Calculated properties

cubic Pt (Fm-3m), substrate-free layer, 1.81 nm thick, parallel to the (111) plane, 8 atomic layers, 300 K, current along [10-1], by projection on atomic spheres by GGA-PBEsol → relative contribution of atomic layer 1 from the top to the ballistic conductance 11.7 %, relative contribution of atomic layer 2 from the top to the ballistic conductance 13.4 %, relative contribution of atomic layer 3 from the top to the ballistic conductance 12.3 %, relative contribution of atomic layer 4 from the top to the ballistic conductance 12.6 %
Si2N2O, oxygen recoil atom, sinoite structure, axes c < b < a, bonded to 2 Si, 200-atom cell at 0 K, kicked along [-0.25 0.08 -1], 75° from pointing at a bonded neighbour, on a line that passes 0.5 Å from the Si atom 4.8 Å ahead, one trajectory after a recoil of 10.9 eV by r²SCAN molecular dynamics → distance between the recoiling atom and its original site 2.94 fs into the recoil 0.33 Å, distance between the recoiling atom and its original site 3.92 fs into the recoil 0.44 Å, distance between the recoiling atom and its original site 5.91 fs into the recoil 0.65 Å, distance between the recoiling atom and its original site 9.01 fs into the recoil 0.96 Å, distance between the recoiling atom and its original site 12.38 fs into the recoil 1.25 Å, distance between the recoiling atom and its original site 19.06 fs into the recoil 1.70 Å
a-In-Ga-O (cation ratio In:Ga = 2:1), In atom (bonded to 4 O; 3.40 Å from the defect) at an O vacancy holding two H (charge 0; as two H on metals; the missing O was bonded to 3 In and 1 Ga; nearest metals Ga at 1.9 Å, In at 2.2 Å, In at 2.3 Å, In at 2.5 Å and In at 3.4 Å) by r²SCAN (remark: not checked against measurements; a learned potential made the glass; with the core hole its sign may differ) → In 1s XPS binding energy shift (initial-state approximation) referenced to the mean of all In sites in the defect-free film 0.27 eV, initial-state In 1s core-level binding energy shift relative to the same atom in the defect-free structure -0.03 eV
reaction Ta((CH3)3CN)(N(CH3)2)3(g) + 3 Al(CH3)3(g) → Al3Ta(s) + CH3C(CH2)CH3(g) + 3 CH3NCH2(g) + 4 C2H4(g) + HCN(g) + 7 H2(g) by optB88-vdW//rev-vdW-DF2 (remark: this method missed its lab check, putting depositions too far uphill) → reaction energy from total electronic energies 10.65 eV, ΔG_rxn (200 °C, each gas at 1 bar) 2.19 eV, ΔG_rxn (300 °C, each gas at 1 bar) 0.74 eV, ΔG_rxn (400 °C, each gas at 1 bar) -0.71 eV
α-AlF3(11-20), reaction Al* + 3 F* + Hhfac(g) → Al vacancy + AlF2(hfac)(g) + HF(g) at a top Al atom (originally bonded to 5 F), 1.39 nm² cell by r²SCAN+rVV10 (remark: this method missed its lab check on which materials etch) → overall reaction energy per atom removed 3.33 eV
amorphous In-Ga-Zn-O (In:Ga:Zn = 10:1:1), O atom (neighbours In at 2.10 Å (which has 5 O), In at 2.15 Å (6 O), In at 2.19 Å (5 O), In at 2.32 Å (6 O)), defect-free, quenched sample 2, 1 eV broadening, energy scale calibrated to ZnO's measured peak by LAK with a full core hole on r²SCAN geometries (remark: not checked against measurements; a learned potential made the glass) → absolute height of the 1st of 3 peaks in the oxygen K-edge absorption spectrum 1.26 Mb, maximum cross-section σ_max of O K-edge absorption peak 2 of 3 0.59 Mb, O K-edge absorption cross section at the 3rd of 3 peaks 0.53 Mb
m-HfO2, hafnium-vacancy-assisted migration of hafnium-site tin, path: the lowest for long-range travel along one line, charge -4 by HSE (remark: a rival form or path lies close; not checked against measurements) → lowest principal value of the migration dipole tensor, P_saddle − ⟨P_ground⟩ with the ground state averaged over its orientations (positive when it dilates the lattice) -13.5 eV, middle eigenvalue of ΔP = P_saddle − ⟨P_ground state⟩, with ⟨ ⟩ the average over orientations (positive for lattice expansion) -1.0 eV, max. principal value of the migration dipole tensor, transition state minus orientational average of the ground state (> 0 for expansion) 15.8 eV
amorphous In-Ga-Zn oxide (In:Ga:Zn = 1:1:2), Ga atom (neighbours O at 1.87, 1.95, 1.95 and 1.98 Å; H at 1.72 Å; nearest metal Zn at 2.90 Å; 1.72 Å from the defect) at interstitial H (charge -1; as H on metal; nearest metals Ga at 1.7 Å, In at 1.9 Å, Zn at 2.7 Å, In at 3.1 Å and Zn at 3.2 Å) by r²SCAN (remark: such values missed their lab check; a learned potential made the glass; usually not the lowest form at this charge) → nuclear quadrupole coupling constant C_Q of ⁷¹Ga 16.4 MHz, electric field gradient asymmetry parameter 0.46
Si, point defect Fe_Si, charge 0, spin 2, about Cs symmetry, nucleus: Si with 4 Si at 2.35 to 2.36 Å, 5.94 Å from the atom with the most spin, mean of 2 alike by DD-PBE0 on HSE06 geometries (remark: the isotropic part lacks core polarization) → Fermi-contact hyperfine coupling a for silicon-29 -3.83 MHz, axial spin-dipolar term b of the ²⁹Si A-tensor (A∥ = a_iso + 2b) -0.73 MHz
ZnF2(110), reaction Zn(OCH3)* + F* → Zn vacancy + ZnF(OCH3)(g) at a top Zn atom (originally bonded to 5 F), 1.65 nm² cell by ωB97M-V//r²SCAN+rVV10 (remark: not checked against measurements) → ΔE_des of the etch product 4.24 eV
low-density a-InGaZnO4 (ρ = 5.24 g/cm³), O atom (bonded to 3 Ga at 1.84 to 1.93 Å), defect-free, quenched sample 3 by r²SCAN with semicore states (remark: such values missed their lab check; a learned potential made the glass) → ¹⁷O quadrupole coupling constant (C_Q) 5.87 MHz
tetragonal CuAl2 (I4/mcm), point defect Mg_Al by optB86b-vdW on r²SCAN geometries (remark: not checked against measurements) → solution energy of Mg relative to bulk Mg and bulk Al 0.15 eV